Computed values

At the PBEsol level, a single Cl adatom on monolayer MoS2 (remark: the same calculation in r2SCAN+rVV10 missed its lab check on barriers) shows an activation energy for adatom hopping along the easiest direction of 0.260 eV.

At the PBEsol level, a chlorine adatom on titanium (0001) (remark: the same calculation in r2SCAN+rVV10 missed its lab check on barriers; the program warned about an electronic state) shows an activation energy for adatom hopping along the easiest direction of 0.116 eV.

At the rev-vdW-DF2 level, a single copper atom on the ruthenium (0001) surface covered by a full monolayer of hydrogen at fcc hollow sites (remark: the same calculation in r2SCAN+rVV10 missed its lab check on barriers) shows an activation energy for adatom hopping along the easiest direction of 0.255 eV.

At the RPBE level, a fluorine adatom on silver (111) (remark: the same calculation in r2SCAN+rVV10 missed its lab check on barriers) shows an activation energy for adatom hopping along the easiest direction of 0.093 eV.

At the RPBE level, a single Mo adatom on Cu(100) under 1.5% of biaxial compression (remark: not checked against measurements) shows an activation energy for adatom hopping along the easiest direction of 0.419 eV.

According to PBEsol, a single Cu adatom on monolayer MoTe2 (remark: the same calculation in r2SCAN+rVV10 missed its lab check on barriers) has an activation energy for adatom hopping along the easiest direction of 0.333 eV.

According to r2SCAN+rVV10, an isolated Ir adatom on Ir(111) with 0.25 ML of Zr substituted into the surface layer (remark: not checked against measurements; functionals disagree on its spin; the added element's arrangement is assumed) has an activation energy for adatom hopping along the easiest direction of 0.822 eV and an activation energy for adatom exchange with a surface atom of 1.241 eV.

At the r2SCAN+rVV10 level, a Co adatom on I-covered Co(0001) (θ = 0.25 ML) (remark: not checked against measurements; the added element's arrangement is assumed) shows an activation energy for adatom hopping along the easiest direction of 0.240 eV.

According to PBEsol, a titanium adatom on tantalum (110) (remark: the same calculation in r2SCAN+rVV10 missed its lab check on barriers; functionals disagree on its spin) has an activation energy for adatom hopping along the easiest direction of 0.294 eV.

At the PBEsol level, a single Mo adatom atop a coherently strained Nb monolayer on Mo(110) (remark: not checked against measurements; the added element's arrangement is assumed) shows an activation energy for adatom hopping along the easiest direction of 0.343 eV.

At the rev-vdW-DF2 level, a single H adatom on monolayer WSe2 (remark: the same calculation in r2SCAN+rVV10 missed its lab check on barriers) shows an activation energy for adatom hopping along the easiest direction of 1.301 eV.

At the PBEsol level, one Pt atom adsorbed on the bare (0001) surface of α-Al2O3 (remark: the same calculation in r2SCAN+rVV10 missed its lab check on barriers) shows an activation energy for adatom hopping along the easiest direction of 0.608 eV.

According to RPBE, a single Co adatom on bare TiN(100) (remark: the same calculation in r2SCAN+rVV10 missed its lab check on barriers; the program warned about an electronic state; functionals disagree on its spin) has an activation energy for adatom hopping along the easiest direction of 0.239 eV.

According to PBEsol, a single Co adatom on Si(111), with one H on each top Si atom (remark: the same calculation in r2SCAN+rVV10 missed its lab check on barriers; the adatom is metastable, as it's lower once it enters or rearranges the surface; it may sink or react before it hops; it lies within the top layers, so is no ordinary adatom) has an activation energy for adatom hopping along the easiest direction of 1.100 eV.

At the rev-vdW-DF2 level, a single Cu adatom on bare β-Mo2N(001) (remark: the same calculation in r2SCAN+rVV10 missed its lab check on barriers) shows an activation energy for adatom hopping along the easiest direction of 1.003 eV and an adatom migration barrier for hopping in the second most favorable direction of 1.058 eV.

At the RPBE level, a molybdenum adatom on gold (111) (remark: the same calculation in r2SCAN+rVV10 missed its lab check on barriers) shows an activation energy for adatom hopping along the easiest direction of 0.044 eV and an activation energy for adatom exchange with a surface atom of 0.320 eV.

According to PBEsol, a single Ag adatom on two layers of pseudomorphic Ag on W(110) (remark: not checked against measurements; probably depends on the cell's size; the added element's arrangement is assumed) has an activation energy for adatom hopping along the easiest direction of 0.278 eV.

According to rev-vdW-DF2, an isolated N adatom on clean Ta-terminated θ-TaN(0001) (remark: the same calculation in r2SCAN+rVV10 missed its lab check on barriers; a lower route may have been missed) has an activation energy for adatom hopping along the easiest direction of 0.602 eV.

At the rev-vdW-DF2 level, a single Mo adatom on bare InP(110) (remark: the same calculation in r2SCAN+rVV10 missed its lab check on barriers; the adatom is metastable, as it's lower once it enters or rearranges the surface; it may sink or react before it hops; it lies within the top layers, so is no ordinary adatom; assumes that the spin changes freely along the path; functionals disagree on its spin) shows an activation energy for adatom hopping along the easiest direction of 1.129 eV and an adatom migration barrier for hopping in the second most favorable direction of 2.123 eV.

According to rev-vdW-DF2, a single Ru adatom on bare C54-TiSi2(001) (remark: the same calculation in r2SCAN+rVV10 missed its lab check on barriers; the adatom is metastable, as it's lower once it enters or rearranges the surface; it may sink or react before it hops; probably depends on the cell's size; the thin slab distorts; the surface is metastable, as it has a lower form) has an activation energy for adatom hopping along the easiest direction of 0.441 eV and an adatom migration barrier for hopping in the second most favorable direction of 0.497 eV.

At the r2SCAN+rVV10 in VASP level, a single W adatom on monolayer WS2 (remark: this method missed its lab check on barriers; the adatom is metastable, as it's lower once it enters or rearranges the surface) shows an activation energy for adatom hopping along the easiest direction of 0.355 eV.

At the PBEsol level, a single Cu adatom on Nb(110) (remark: the same calculation in r2SCAN+rVV10 missed its lab check on barriers) shows an activation energy for adatom hopping along the easiest direction of 0.276 eV.